compound & space group & system & functional & remark & result \\
\hline
dinickel silicide & Fm-3m & (110) slab, t_film = 5.6 Å & PBE & - & near-Fermi-level density of states (DOS, window half-width ≈ 0.2 eV) 0.382 states/eV per atom \\
cobalt distannide & I4/mcm & (101) slab, t_film = 10.2 Å & PBEsol & - & near-Fermi-level density of states (DOS, window half-width ≈ 0.2 eV) 0.745 states/eV per atom \\
ZrCrRu2 & P4/mmm & (110) surface, 4.5 Å film & PBE & - & near-Fermi-level density of states (DOS, window half-width ≈ 0.2 eV) 1.242 states/eV per atom; spin polarization P close to the Fermi level 43.10 %; maximum atom-resolved spin moment 2.367 μ_B \\
CrB & Cmcm & - & LDA & - & near-Fermi-level density of states (DOS, window half-width ≈ 0.2 eV) 0.673 states/eV per atom; mean Fermi velocity ⟨vF⟩ 3.384 10⁵ m/s \\
WMoGeSi3 & Amm2 & (010) surface, 4.6 Å film & PBE & - & near-Fermi-level density of states (DOS, window half-width ≈ 0.2 eV) 0.713 states/eV per atom \\
hcp Mg & P63/mmc & (10-10) surface, 11.0 Å film & LDA (VWN) & - & near-Fermi-level density of states (DOS, window half-width ≈ 0.2 eV) 0.411 states/eV per atom \\
theta-tantalum mononitride & - & (11-20) slab, t_film = 7.3 Å & PBEsol & - & near-Fermi-level density of states (DOS, window half-width ≈ 0.2 eV) 0.531 states/eV per atom \\
AuCu3-type lanthanum tristannide & - & - & revPBE & doubtful & near-Fermi-level density of states (DOS, window half-width ≈ 0.2 eV) 0.580 states/eV per atom; mean Fermi velocity ⟨vF⟩ 6.320 10⁵ m/s \\
AgCu2Al3 & C2 & (100) slab, t_film = 9.1 Å & PBEsol & doubtful & near-Fermi-level density of states (DOS, window half-width ≈ 0.2 eV) 0.353 states/eV per atom \\
ordered NiGe0.5Si0.5 & Pmc21 & (010) slab, t_film = 17.3 Å & PBEsol & - & near-Fermi-level density of states (DOS, window half-width ≈ 0.2 eV) 0.440 states/eV per atom \\
HfZrS2Te2 & Pm & - & PBE+D3(BJ) & - & near-Fermi-level density of states (DOS, window half-width ≈ 0.2 eV) 0.212 states/eV per atom \\
MnP-type chromium monophosphide & - & (001) slab, t_film = 11.8 Å & LDA & doubtful & near-Fermi-level density of states (DOS, window half-width ≈ 0.2 eV) 0.998 states/eV per atom \\
Nb2WMo2 & I4/mmm & (101) slab, t_film = 12.6 Å & PBE & - & near-Fermi-level density of states (DOS, window half-width ≈ 0.2 eV) 0.806 states/eV per atom \\
ordered In0.5Ga0.5Sb & Cm & (010) slab, t_film = 5.7 Å & PBEsol & doubtful & near-Fermi-level density of states (DOS, window half-width ≈ 0.2 eV) 0.388 states/eV per atom \\
Mn3S2Se & Immm & (010) slab, t_film = 9.8 Å & revPBE & - & near-Fermi-level density of states (DOS, window half-width ≈ 0.2 eV) 0.641 states/eV per atom; spin polarization P close to the Fermi level -18.42 %; maximum atom-resolved spin moment 3.850 μ_B \\
NaCl-type scandium monocarbide & - & (001) slab, t_film = 18.5 Å & PBEsol & - & near-Fermi-level density of states (DOS, window half-width ≈ 0.2 eV) 0.735 states/eV per atom \\
TaMoGe2Si2 & - & film with its surfaces parallel to the (100) planes, film thickness ~8 Å, plane indexed on the ordered lattice, Pd replacing the outermost Ge atoms & PBE & - & near-Fermi-level density of states (DOS, window half-width ≈ 0.2 eV) 0.712 states/eV per atom \\
metallic rhodium & - & film with its surfaces parallel to the (111) planes, ~11 Å thick & LDA & - & near-Fermi-level density of states (DOS, window half-width ≈ 0.2 eV) 1.542 states/eV per atom \\
TaVN2 & Imm2 & (100) slab, t_film = 5.7 Å & PBEsol & - & near-Fermi-level density of states (DOS, window half-width ≈ 0.2 eV) 0.783 states/eV per atom \\
zirconium carbosulfide MAX phase & - & (11-20) slab, t_film = 8.5 Å & LDA & - & near-Fermi-level density of states (DOS, window half-width ≈ 0.2 eV) 0.472 states/eV per atom \\
CoFe & - & film with its surfaces parallel to the (110) planes, ~10 Å thick & r2SCAN & - & near-Fermi-level density of states (DOS, window half-width ≈ 0.2 eV) 0.410 states/eV per atom; spin polarization P close to the Fermi level -33.99 %; maximum atom-resolved spin moment 3.103 μ_B \\
TiIrSi2 & P21/m & - & LDA & - & near-Fermi-level density of states (DOS, window half-width ≈ 0.2 eV) 0.536 states/eV per atom \\
RuIr2 & P-3m1 & - & PW91 & - & near-Fermi-level density of states (DOS, window half-width ≈ 0.2 eV) 0.922 states/eV per atom; mean Fermi velocity ⟨vF⟩ 6.315 10⁵ m/s \\
Zr2BC & R-3m & (10-10) slab, t_film = 5.8 Å & PBE & - & near-Fermi-level density of states (DOS, window half-width ≈ 0.2 eV) 0.699 states/eV per atom \\
CoMoS2Se2 & Cm & 2D slab, 2L & LDA & - & near-Fermi-level density of states (DOS, window half-width ≈ 0.2 eV) 0.706 states/eV per atom \\
MoPt2 & Immm & (001) slab, t_film = 16.5 Å & optB88-vdW & - & near-Fermi-level density of states (DOS, window half-width ≈ 0.2 eV) 0.756 states/eV per atom \\
copper & - & film with its surfaces parallel to the (111) planes, ~8 Å thick, outermost Cu replaced by Pd & LDA & - & near-Fermi-level density of states (DOS, window half-width ≈ 0.2 eV) 0.435 states/eV per atom \\
Ni2Cu3 & C2/m & - & LDA & - & near-Fermi-level density of states (DOS, window half-width ≈ 0.2 eV) 0.806 states/eV per atom \\
Ni3Al4 & C2/m & (001) surface, 9.1 Å film & r2SCAN & doubtful & near-Fermi-level density of states (DOS, window half-width ≈ 0.2 eV) 0.534 states/eV per atom \\
tetragonal LaC2 & I4/mmm & (110) surface, 11.2 Å film & LDA & - & near-Fermi-level density of states (DOS, window half-width ≈ 0.2 eV) 0.369 states/eV per atom \\
LiAg3 & I4/mmm & - & PBEsol+SOC & - & near-Fermi-level density of states (DOS, window half-width ≈ 0.2 eV) 0.291 states/eV per atom; mean Fermi velocity ⟨vF⟩ 10.68 10⁵ m/s \\
AuGa2 & - & film with its surfaces parallel to the (111) planes, ~7 Å thick, outermost Ga replaced by In & r2SCAN & - & near-Fermi-level density of states (DOS, window half-width ≈ 0.2 eV) 0.399 states/eV per atom \\